Calculated properties

Formula, Symmetry, System, Theory, Result
Zr4SiB2N2, P-6m2, -, r2SCAN meta-GGA, shear modulus G 135 GPa; Young's modulus E 333 GPa
NaTh2S3, P6_3/mmc, -, r2SCAN meta-GGA, magnetic moment 0.00 μB per atom
molybdenum diphosphide, Cmc2_1, -, r2SCAN meta-GGA, magnetic moment 0.00 μB per atom
RuTeS, P213, -, HSE06 hybrid DFT, theoretical band gap 1.36 eV
Zr4Si5Se3, P4mm, -, DFT (PBEsol), average volume per atom 17.8 Å³ per atom
La9Pt26B10, I4mm, -, r2SCAN meta-GGA, K_0 164 GPa
(20-1)-oriented Ta2Te3 surface, C2/m, -, optB86b-vdW, work function Φ 4.79 eV
Tl2LaSb4O12Cl, R-3, -, r2SCAN+rVV10, theoretical band gap 1.70 eV
Pt2CuGa, I4/mmm, (112) surface, RPBE, DFT (RPBE) adsorption energy for H* -0.40 eV; DFT (RPBE) adsorption energy for S* -0.88 eV; RPBE adsorption energy difference E_ads(H) − E_ads(S) 0.48 eV
ScCrO4Cl, C2/m, -, r2SCAN meta-GGA, average volume per atom 14.2 Å³ per atom
Mn2Ni3Ga, C2/m, (42-1) surface, r2SCAN meta-GGA, γ_surf 1.95 J m-2
Rb3Ga6Ge7As4, F-43m, -, r2SCAN+rVV10, heat of formation -0.26 eV per atom